[r2SCAN+rVV10] initially bare GaN(10-10), after replacing 3.0 N per nm² by 3 Br each, removal of one surface atom as GaBr3(g), 0.99 nm² cell (remark: not checked against measurements; a rebuilt layer, which a real surface needn't reach; an upper bound): lowest removal energy found among the sites, with any ligands supplied by the surface = 2.85 eV
[rev-vdW-DF2] N2H4 adsorbate on the Ru(10-15) slab with a pre-existing adlayer of 1.8 Cp rings/nm², surface cell area 1.69 nm² (remark: this method missed its lab check on clean surfaces): energy of adsorption (negative = exothermic) = -1.73 eV